DFT results

crystal, case, functional, remark, result
near-interface C interstitial in nitrided SiO2/4H-SiC on the polar faces, "0.6 Å into the amorphous SiO2 from interface 2, the C face, (000-1), of 4H-SiC against nitrided SiO2, bonded to 1 C + 3 Si at charge +2, bonded to 1 C + 2 Si at charge -4", HSE06, one site in one model; its depth differs with its charge; this method missed its lab check, isotropic C-13 hyperfine coupling of the atom with the most spin (charge state +1) 395.2 MHz
interstitial carbon near the interface between amorphous Al2O3 and the underlying amorphous InGaZn4O7, "5.7 Å into the amorphous InGaZn4O7 from interface 2, bonded to 3 O at charge +4, bonded to 1 In + 2 O at charge +2", HSE06, one site in one model; its depth differs with its charge; this method missed its lab check, isotropic C-13 hyperfine coupling of the atom with the most spin (charge state +3) 544.3 MHz
C on N's site with added H near the interface of Al2O3 on GaN(0001), "interface 2 (Al2O3 on N-polar GaN(000-1)), 6.1 Å into the GaN", HSE06, one site in one model; the passivant doesn't stay bonded at the defect; this method missed its lab check, isotropic C-13 hyperfine coupling of the atom with the most spin (charge state +1) 34.6 MHz